Simulation summary

Compound; Space group; System; Method; Remark; Result
amorphous Si3N4 with 4.3 NH2 and 4.3 NH per nm²; -; "reaction N-H* + Hf(NMe2)4 → N-Hf(NMe2)3* + HNMe2 (Hf(NMe2)4 = tetrakis(dimethylamido)hafnium) at a full inhibitor layer of CF3COOH (bound by CF3COOH + NH2* → C2O2F3* + NH3; 3.4 per nm²), 1.16 nm² cell"; r2SCAN+rVV10; "one patch of a glass that a learned potential made; the slab has a lower form"; "Bader charge of the reacting H atom at the transition state 0.51 e; Bader charge of the reacting Hf atom at the transition state 2.43 e"
reaction Al(CH3)2(Cp)* → Al(CH3)2* + (Cp)* on Al/Sc-terminated Al3Sc(111); -; -; harmonic transition-state theory on r2SCAN+rVV10//rev-vdW-DF2; the same calculation in rev-vdW-DF2 missed its lab check on barriers; "log10 of the forward rate constant in s⁻¹ (200 °C) 10.5; log10 of the forward rate constant in s⁻¹ (300 °C) 10.9; log10 of the forward rate constant in s⁻¹ (400 °C) 11.2; log10 of the backward rate constant in s⁻¹ (300 °C, per site at unit coverages) 1.8; log10 of the reaction probability per collision from the gas (300 °C) 0.0"
monoclinic (P21/c) HfO2 with Ca on 9.38% of the cation sites and compensating vacancies on 4.69% of the O sites; -; stress-free, one quasi-random Hf29Ca3O61 cell; HSE; not checked against measurements; mean optical permittivity 4.08
clean Pt(111) surface; -; "reaction MoCl5 → MoCl4* + Cl* at a full inhibitor layer of ethanol (bound by EtOH → C2H5O* + ½ H2; 4.2 per nm²), surface cell area 1.67 nm²"; optB88-vdW//r2SCAN+rVV10; "not checked against measurements; the reference layer relaxed to a lower form"; reaction energy (from the separated reactants to the adsorbed products) -0.92 eV
gas-phase reaction POCl₃⁻ → POCl₂⁻ + Cl; -; -; ωB97M-V//ωB97X-D3(BJ); not checked against measurements; dissociation energy at 0 K 1.62 eV
TiSi2-type Ge₂Ti; -; r²SCAN geometry, a < b < c setting; GGA-PBEsol; -; mean Fermi velocity 6.72 ×10⁵ m/s
the aqueous cleavage of the Si-N bond of Si(NH2)2-NH in the ring Si(NH2)2NH(SiH2NH) (a cluster model of silicon nitride) by HF with H3O⁺; -; 3 further explicit waters, etchant at 1 mol/L, its parts already together, associative path; r2SCAN-D4/SMD//B3LYP-D4; "this method missed its lab check; ωB97M-V's Si-N barriers are far below those from measured etch rates"; "Gibbs energy barrier at 25 °C (largest rise from the reactants or any minimum reached first) 9.1 kJ/mol; log10 of the Eyring rate per bond in s⁻¹ (25 °C, 1 mol/L of preassociated etchant) 11.2"
amorphous hydrogenated silicon carbonitride (a-SiCN:H) containing 21 at.% hydrogen (Si₄₆N₃₂C₂₆H₂₈ model); -; one NO molecule, lowest-energy interstitial site of one cell, centre 2.41 Å from the nearest pristine host atom, shortest contact with the host N···H 2.19 Å, static configuration; r2SCAN+rVV10; "the glass is a bond-switching model; the search can miss sites where the gas takes an electron or reacts; for the intact gas, which may also react with the glass"; "Bader charge of the molecule -0.05 e; share of the free molecule's spin that stays on it 0.97; bond length in the molecule 1.167 Å; largest displacement of an atom of the glass 0.12 Å; strain energy of the glass 0.01 eV"
zinc-blende GaP; F-43m; Ru on Ga's site, net spin 1 μB at charge 0 and 2 μB at charge -1; HSE; "the spin is unsure; such values missed their lab check"; "relaxation energy (charge 0, from the geometry of charge -1) 0.20 eV; Huang Rhys factor (charge 0, from the geometry of charge -1) 10; effective phonon energy (charge 0, along the 0/-1 configuration coordinate) 17 meV; relaxation energy (charge -1, from the geometry of charge 0) 0.19 eV; Huang Rhys factor (charge -1, from the geometry of charge 0) 10; effective phonon energy (charge -1, along the 0/-1 configuration coordinate) 18 meV"
gaseous SiH3(SiMe3); -; name: (trimethylsilyl)silane; ωB97X-D3(BJ); -; zero-point energy 3.716 eV
hydroxylated monoclinic HfO2(-111), with 2.3 terminal OH and 2.3 bridging OH per nm²; -; "reaction O-H* + O-Hf(MeCp)2(OMe)* → (O)2Hf(MeCp)2* + MeOH (later ligand exchange; following O-H* + Hf(MeCp)2Me(OMe) → O-Hf(MeCp)2(OMe)* + CH4; the grafted Hf is bonded to one O of the surface), 1.31 nm² cell"; rev-vdW-DF2//r2SCAN+rVV10; "r2SCAN+rVV10 missed its lab check on barriers; other bonds change too"; "activation barrier 1.30 eV; reverse barrier (from the adsorbed products) 0.01 eV; overall barrier (largest rise from any state to a later one, desorption included) 1.80 eV"
zincblende AlAs; -; F_As, charge state +2, off-center F, free-carrier scattering neglected, defect concentration 1×10²⁰ cm⁻³; r2SCAN + T-matrix and Boltzmann transport; "this method missed its lab check on dopants that give free carriers; the defect's scattering is probably a little low"; lattice thermal conductivity at 300 K (with only the defect's force-constant change) 24.9 W/(m K)
Sn solute atom at the Σ9 (221) symmetric tilt grain boundary about the [11̄0] axis in body-centred cubic Mo; -; substitutional at a Mo site 2.3 Å from the GB plane, one solute per 0.89 nm²; r²SCAN; this method missed its lab check; segregation energy from a substitutional site in bulk Mo (negative if bound) -0.59 eV
gas-phase electron-impact dissociative ionization AsHCl₂ + e⁻ → H⁺ + AsCl₂ + 2e⁻; -; -; r2SCAN-D4//ωB97X-D3(BJ); not checked against measurements; thermochemical threshold energy at 0 K 16.27 eV
gas-phase electron-impact dissociative ionization MoF₄(NH₂) + e⁻ → NH₂⁺ + MoF₄ + 2e⁻; -; -; B2GP-PLYP-D3(BJ)//ωB97X-D3(BJ); not checked against measurements; thermochemical threshold energy at 0 K 14.14 eV
Cu; Fm3̄m; bound vacancy–chlorine pair, chlorine uptake from gaseous Cl₂ at a site bordered by 12 Cu, counting the cost of creating the vacancy; PBEsol on rescaled r2SCAN geometries; not checked against measurements; "solution energy (without zero-point energy) 1.63 eV; solution energy (with zero-point energy from r2SCAN) 1.63 eV"
tetragonal P42/nmc ZrO₂ with Li substituting 6.25% of the cation sites and charge-compensating vacancies on 4.69% of the O sites; -; fully relaxed, single Zr₃₀Li₂O₆₁ SQS; GGA-PBEsol; "not checked against measurements; the tetragonal cell has distorted in this method"; "shortest edge of the pseudocubic cell 5.107 Å; middle edge of the pseudocubic cell 5.108 Å; longest edge of the pseudocubic cell 5.109 Å"
the reaction Al(CH3CH(CH2)CH3)2Cl* → Al(CH3CH(CH2)CH3)2* + Cl* on Al/Rh-terminated RhAl(110); -; -; harmonic transition-state theory on rev-vdW-DF2; "this method missed its lab check on barriers; an adsorbate has partly split"; "log10 of the forward rate constant in s⁻¹ (200 °C) 10.0; log10 of the forward rate constant in s⁻¹ (300 °C) 10.5; log10 of the forward rate constant in s⁻¹ (400 °C) 10.8"
In-substituted ZnO (P63mc, Zn-site dopant fraction 6.25%, dopant concentration 2.6×10²¹ cm⁻³); -; neutral dopants arranged periodically, fixed undoped r2SCAN cell, without spin-orbit interaction; HSE06 on r2SCAN geometries; this method missed its lab check; "rise of the absorption edge (undoped host with as many electrons in rigid bands) 1.999 eV; optical effective mass (undoped host with as many electrons in rigid bands) 0.550 m_e; unscreened plasma energy (undoped host with as many electrons in rigid bands) 2.57 eV"
anatase polymorph of TiO₂ with 1 Ga and 1 Sb incorporated substitutionally at Ti sites for every 8 formula units; -; space group P4̄2m, lowest-energy configuration sampled, fully relaxed at zero pressure; r2SCAN+rVV10; not checked against measurements; "mean bond length of Ti 1.948 Å; shortest bond of Ti 1.890 Å; effective coordination number of Ti 5.9; largest displacement of Ti from its ideal site 0.07 Å; mean bond length of Ga 1.960 Å; shortest bond of Ga 1.932 Å"
amorphous SiO2 with 4.1 OH per nm²; -; "etch step (*O)SiF3 + HF(g) + HF(g) → *OH + HF(g) + SiF4(g) (HF breaking the last Si-O back bond, with a second HF as the proton's relay; once the site has reacted with 2 HF), at a site where one Si atom starts bonded to F at 1.56, F at 1.57, F at 1.57, O at 1.60 Å, 1.45 nm² cell"; ωB97M-V//r2SCAN+rVV10 with a CCSD(T) cluster correction; "not checked against measurements; one patch of a glass that a learned potential made; one site of one small amorphous model; the surface is metastable, as it has a lower form"; "co-adsorption energy of both molecules before reaction (negative if bound) -0.86 eV; reaction energy (from the separated reactants to the separated products) 0.00 eV; reaction energy (from the separated reactants to the adsorbed products, before desorption) -0.72 eV"
SiF₂I₂ adsorbed on the Si-terminated NiSi₂(111) surface; -; -; rev-vdW-DF2; -; "F-Si bond length within the adsorbate 1.59 Å; Si-I bond length within the adsorbate 2.43 Å"
hydroxyl-covered α-Al₂O₃(0001) surface bearing 15.3 bridging OH groups nm⁻²; -; reaction O-H* + MgCp2 → O-Mg(C5H5)* + CpH (first ligand exchange), 1.37 nm² supercell; RPBE//r2SCAN+rVV10; not checked against measurements; "adsorption energy before reaction (negative if bound) 0.43 eV; reaction energy (from the separated reactants to the separated products) 0.09 eV; reaction energy (from the separated reactants to the separated products, at the best site found) -0.65 eV; reaction energy (from the separated reactants to the adsorbed products, before desorption) 0.32 eV; desorption energy of the gaseous product -0.24 eV"
gaseous TeF; -; name: tellurium monofluoride; ωB97M-V without VV10//ωB97X-D3(BJ); not checked against measurements; mean static electronic polarizability 5.74 Å³
w-AlN; -; Sc_Al, charge 0, atom: N with 3 Al at 1.86 to 1.88 Å and 1 Sc at 2.04 Å, 2.0 Å from the defect; HSE06 ΔSCF on r2SCAN geometries; such values missed their lab check; core-level N 1s binding-energy shift (relative to the perfect crystal) -0.38 eV
Si₂₈B₂₄N₅₄C₈H₁₀ model of amorphous SiBCN with 8 at.% hydrogen; -; reaction Si-N + NH3 → Si-NH2 + H-N of one molecule with one Si-N bond, a single typical 1.75 Å bond between the attacked Si (bound to 4 N) and the leaving N (bound to 3 Si, angles to the bond 99° and 125°); PBE0-D3(BJ) on r2SCAN+rVV10 geometries; "the glass is a bond-switching model; this glass's gap and easiest reactions may be those of defects"; "calculated gap of the cell at Γ (before the molecule comes) 3.82 eV; calculated gap of the cell at Γ (with the molecule beside it, before it reacts) 3.84 eV"
thiophene adsorbed on bare monoclinic WO3(001); -; non-dissociative adsorption, θ = 0.92 nm⁻²; ωB97M-V//r2SCAN+rVV10; not checked against measurements; adsorption energy (negative if bound) -0.81 eV
AuBi₂La; P4/nmm; r²SCAN geometry; LAK + Boltzmann transport with a constant mean free path; "the same calculation in r2SCAN missed its lab check; without dispersion, so weakly bound layers or chains may lie too far apart; may not be converged; so anisotropic that a polycrystal's value can lie far from the mean"; "ordinary weak-field Hall coefficient at 295 K (negative if electron-like) (field along a) -1.37 ×10⁻¹⁰ m³/C; ordinary weak-field Hall coefficient at 295 K (negative if electron-like) (field along c) -0.568 ×10⁻¹⁰ m³/C; ordinary weak-field Hall coefficient at 295 K (negative if electron-like) (averaged over directions) -1.10 ×10⁻¹⁰ m³/C"
gaseous PtCl(CO)2; -; name: dicarbonylchloroplatinum; binary-encounter-Bethe (BEB) theory on Hartree-Fock orbitals with an ωB97M-V threshold; "not checked against measurements; Hartree-Fock's electronic state may differ from DFT's"; "electron-impact ionization rate coefficient (Maxwellian electrons, kT = 2 eV) 2.9e-16 m³/s; electron-impact ionization rate coefficient (Maxwellian electrons, kT = 3 eV) 2.4e-15 m³/s; electron-impact ionization rate coefficient (Maxwellian electrons, kT = 5 eV) 1.6e-14 m³/s; electron-impact ionization rate coefficient (Maxwellian electrons, kT = 10 eV) 8.3e-14 m³/s"
gas-phase reaction Al(CH3)Cl2 → Al(CH3)Cl + Cl; -; -; a collision-limit estimate on ωB97M(2)//PBE0-D3(BJ) with Lindemann falloff; not checked against measurements; log10 of an upper bound on the rate constant in s⁻¹ (300 °C, in 100 Pa of N2) -28.0
2H-MoS2; P63/mmc; Au on Mo's site; HSE; "spin-orbit coupling matters here, and is left out; less sure for a partly filled d or f shell; a charge may not be stable; a lower state may be missing"; "transition level above valence band (-1/-2) 1.28 eV; transition level below conduction band (-1/-2) 0.17 eV"
zincblende GaSb; F4̄3m; Si_Sb, defect charge -1, concentration 1e20 cm⁻³, carrier-phonon scattering not included; PBEsol (partly with r2SCAN force constants) + T-matrix and Boltzmann transport; "the same calculation in r2SCAN missed its lab check on dopants that give free carriers; the host's gap nearly or wholly closes in this functional"; lattice thermal conductivity at 300 K (with only the defect's mass change) 23.4 W/(m K)